Computed values

When Pt replacing Te (site 3 of 5) in Ga7Te10 (R32) (1 in 20) is calculated with LDA (remark: doubtful: it includes the strain energy of another functional's geometry), the energy of substitution is 1.03 eV.
We ran MACE-MPA-0 (machine-learned potential) on a neutral Ge vacancy in LaIrGe (P6_3/mmc) (24-atom cell, from the pure elements) and found that its defect formation enthalpy ΔHf is 2.35 eV.
We ran r2SCAN+SOC on Hf substituting for Nb (site 1 of 2) in Nb3CN2 (R32) (1 in 24) and found that its density of states N(E) averaged over approximately EF ± 0.4 eV is 0.353 states/eV per atom.
We ran BEEF-vdW on Cu substituting for Pd in YPdZnGe2 (I-4m2) (1 in 5) and found that its density of states N(E) averaged over approximately EF ± 0.4 eV is 0.236 states/eV per atom.
When Ir substituting for Co (site 3 of 5) in RuCo (P3m1) (6.67% Ir) is calculated with r2SCAN, the density of states N(E) averaged over approximately EF ± 0.4 eV is 0.981 states/eV per atom, the DOS spin polarization near EF is -14.82 %, the total spin magnetic moment of the cell is 24.57 μ_B and the maximum atom-resolved spin moment is 1.910 μ_B.
When I substituting for Cl (12-fold site) in Ba2SrCl6 (P-62m) (1 in 36) is calculated with PET-OMat-S (machine-learned potential), the energy of substitution is 1.79 eV.
When Sr3MgV2O9 (P-3m1) is calculated with r2SCAN, the cell parameter a is 5.466 Å and the lattice constant c is 6.717 Å.
When Cl replacing Se (site 3 of 3) in Sc5TeSe5 (P-1) (1 in 15) is calculated with HSE06, the energy of substitution is 0.74 eV.
We ran r2SCAN on La6IrP2Se3 (P-1) and found that its density of states N(E) averaged over approximately EF ± 0.4 eV is 0.535 states/eV per atom.
When UPd2Ga (Pnma) is calculated with HSE06, the density of states N(E) averaged over approximately EF ± 0.4 eV is 0.433 states/eV per atom, the DOS spin polarization near EF is 6.36 % and the maximum atom-resolved spin moment is 2.059 μ_B.
We ran r2SCAN on Ag replacing Pt (next to 3 Al, 3 Cu and 6 Pt) in Pt3Cu2Al2 (R3m) (8.33% Ag) and found that its cell parameter a is 2.804 Å, its lattice constant c is 43.83 Å, its mean dopant-site bond length (CN = 12) is 2.766 Å and its change in average atomic volume is 0.554 %.
When a neutral Ga antisite on the Al site (next to 2 Al and 10 Ga) in Ga7Al3 (P-1) (30-atom cell) is calculated with PBEsol (remark: doubtful), the density of states N(E) averaged over approximately EF ± 0.4 eV is 0.353 states/eV per atom.
We ran r2SCAN on S replacing O (site 1 of 3) in Mg2ZnO3 (Ama2) (1 in 12) and found that its computed widest band gap in the vicinity of the Fermi level is 2.217 eV and its computed electronic gap between occupied and empty levels is 2.217 eV.
When Zn substituting for Tl (site 1 of 2) in KNaTl2O2 (Cm) (1 in 12) is calculated with HSE06 (remark: doubtful: it includes the strain energy of another functional's geometry), the energy of substitution is 0.21 eV.
We ran r2SCAN on a neutral Cd vacancy in CsK2CdF5 (Immm) (36-atom cell) and found that its computed widest band gap in the vicinity of the Fermi level is 5.371 eV and its computed electronic gap between occupied and empty levels is 0.000 eV.
We ran BEEF-vdW on a (10-10) film of Sc6Zr2Ag (about 15 Å thick (on the ordered crystal's own axes), with Hf for the outermost Sc) and found that its electron work function is 3.98 eV.
We ran HSE06 on ScGa3Al3N7 (R3m) (remark: doubtful: it includes the strain energy of another functional's geometry) and found that its ΔHf is -0.86 eV/atom.
We ran PBEsol+DMFT on Ta replacing Hf in Heusler HfCo2Al (1 in 8) and found that its largest screened d-shell local moment in the paramagnetic phase is 0.382 μ_B and its largest instantaneous d-shell magnetic moment is 1.422 μ_B.
We ran HSE03 on PrSn2 (Cmmm) and found that its density of states N(E) averaged over approximately EF ± 0.2 eV is 0.395 states/eV per atom, its DOS spin polarization near EF is -0.79 % and its maximum atom-resolved spin moment is 2.036 μ_B.
When a neutral C vacancy in CSi7 (P-4m2) (32-atom cell) is calculated with r2SCAN, the density of states N(E) averaged over approximately EF ± 0.4 eV is 0.075 states/eV per atom.
We ran HISS on Y3Te2Se (110) (I4/mmm) (11.8 Å film) and found that its computed energy band gap is 0.00 eV.
We ran r2SCAN on a neutral Cd vacancy in Ba2CdTe3 (Pnma) (48-atom cell) (remark: doubtful) and found that its maximum atom-resolved spin moment is 0.616 μ_B.
We ran SOGGA on InGa3AsSb3 (R3m) and found that its computed energy band gap is 0.00 eV.
We ran r2SCAN on CoPTe (001) (P2_1/c) (11.5 Å film) (remark: doubtful: it includes the strain energy of another functional's geometry) and found that its surface formation energy is 0.77 J/m2.
When Hf substituting for U in USb (Fm-3m) (1 in 16) is calculated with PBEsol, the cell parameter a is 6.068 Å, the mean dopant-site bond length (CN = 6) is 2.950 Å and the change in average atomic volume is -1.146 %.
We ran optB86b-vdW on ScMnGe (001) (P4/nmm) (6.7 Å film) and found that its density of states N(E) averaged over approximately EF ± 0.2 eV is 0.340 states/eV per atom, its DOS spin polarization near EF is -86.15 % and its maximum atom-resolved spin moment is 1.961 μ_B.
When a neutral As vacancy in H2MnAsO5 (C2/c) (36-atom cell) is calculated with LDA (remark: not the ground state), the total spin magnetic moment of the cell is 11 μ_B and the maximum atom-resolved spin moment is 2.864 μ_B.
When beta-MoNi4 is calculated with LDA (remark: doubtful: it includes the strain energy of another functional's geometry), the ΔHf is -0.12 eV/atom.
We ran PET-MAD-S 1.6 (machine-learned potential) on Fr2Tl3I5 (C2/m) (remark: without LO-TO splitting) and found that its highest Γ-point phonon frequency is 73 cm⁻¹.
When Cs2Rh2Se3S (Cm) is calculated with r2SCAN, the energy relative to the composition-weighted average of CsRhSe2 and CsRhS2 in their R-3m forms is 6.751 meV atom⁻¹.
We ran r2SCAN on SrMgCu2Zn2 (11-20) (P-3m1) (4.3 Å film) (remark: doubtful) and found that its density of states N(E) averaged over approximately EF ± 0.2 eV is 0.671 states/eV per atom.
We ran PBEsol on Cr2Ag2SbS6 (C2/m) and found that its atomic volume is 21.9 Å3/atom.